Calculated properties

SrZn2SiAs (I4mm) by PET-OMAD-S (machine-learned potential) (remark: without LO-TO splitting) -> highest zone-center phonon frequency 277 cm-1
rhombohedral BiFeO3, -1.5% uniaxial strain along [0001] by r2SCAN (remark: without LO-TO splitting) -> highest zone-center phonon frequency 632 cm-1; vs measured: unstrained BiFeO3 (rhombohedral R3c): highest zone-centre phonon = 525 cm⁻¹ (bulk sample, E mode, Raman spectroscopy)
Zr2CuAs4 (P-4m2), +0.75% biaxial strain in the (001) plane by MACE-MPA-0 (machine-learned potential) (remark: without LO-TO splitting) -> highest zone-center phonon frequency 215 cm-1
cubic MnZrF6 (Fm-3m), -1% biaxial strain in the (001) plane by PET-OMat-S (machine-learned potential) (remark: without LO-TO splitting) -> highest zone-center phonon frequency 635 cm-1